Simulation summary

Q: What does DFT-r2SCAN give for Bi12SnO20 (I23)?
A: The bulk elastic modulus is 60 GPa.